Task: estimate the HSE06+D3 result for C₂HgN₂Se₂ [C2/m].
Answer: average distance from the Se site to its first coordination shell 1.809 Å

Q: What does r²SCAN give for Lu₂Se₇Si₂ [C2/m]?
A: The average distance from the Se site to its first coordination shell is 2.264 Å.

Q: What does r²SCAN give for Bi₂Ge₂Se₇ [C2/m]?
A: The average distance from the Se site to its first coordination shell is 2.371 Å.

Task: estimate the HSE06 result for Ag₂Se₃Si [Cc].
Answer: average distance from the Se site to its first coordination shell 2.592 Å

Q: What does r²SCAN give for Ag₅LaSe₄ [C2/m]?
A: The average distance from the Se site to its first coordination shell is 2.753 Å.

Task: estimate the HSE06 result for Cs2BaCd2Se4 [C2/m].
Answer: average distance from the Se site to its first coordination shell 2.715 Å

Task: estimate the r²SCAN+D3(BJ) result for C7H4Br2Se [P21/m].
Answer: average distance from the Se site to its first coordination shell 1.827 Å

Task: estimate the HSE06+D3 result for C12H14N2O2Se4 [P21/c].
Answer: average distance from the Se site to its first coordination shell 1.843 Å

Q: What does r²SCAN give for BaClSe [C2/m]?
A: The average distance from the Se site to its first coordination shell is 2.404 Å.

Task: estimate the PBEsol result for MoSe₃ [P2₁/c].
Answer: average distance from the Se site to its first coordination shell 2.457 Å

Q: What does r²SCAN give for BeCuHgSe₃ [Imm2] (lattice fixed to that of BeHgCuS₃) (remark: doubtful: the result may have an error that comes from the set-up or the analysis)?
A: The average distance from the Se site to its first coordination shell is 2.268 Å.

Q: What does HSE06 give for GeSc₂Se₄ [C2/m]?
A: The average distance from the Se site to its first coordination shell is 2.758 Å.

Task: estimate the PBEsol result for Nb2PdSe4 [C2/m].
Answer: average distance from the Se site to its first coordination shell 2.624 Å

Q: What does r²SCAN give for Se₅Ta₂ [C2/c]?
A: The average distance from the Se site to its first coordination shell is 2.600 Å.

Task: estimate the r²SCAN+D3(BJ) result for C₁₈H₈N₄Se₂ [C2/m].
Answer: average distance from the Se site to its first coordination shell 1.880 Å

Task: estimate the PBEsol result for AsP₂Se₆Tl [P2₁].
Answer: average distance from the Se site to its first coordination shell 2.248 Å

Task: estimate the r²SCAN result for CaIrSe₆Sr₂ [P2₁/c].
Answer: average distance from the Se site to its first coordination shell 2.535 Å

Q: What does HSE06 give for InScSe₃ [P2/m]?
A: The average distance from the Se site to its first coordination shell is 2.581 Å.

Task: estimate the PBEsol result for Bi₂KNbSe₆ [C2/m].
Answer: average distance from the Se site to its first coordination shell 3.029 Å

Q: What does r²SCAN+D3(BJ) give for C₁₂Cl₈N₄Se₂ [C2/m]?
A: The average distance from the Se site to its first coordination shell is 1.898 Å.

Q: What does r²SCAN give for MgSe₃Si [C2/c]?
A: The average distance from the Se site to its first coordination shell is 2.286 Å.

Task: estimate the r²SCAN+D3(BJ) result for Bi₂In₂Sb₂Se₉ [C2/m].
Answer: average distance from the Se site to its first coordination shell 2.882 Å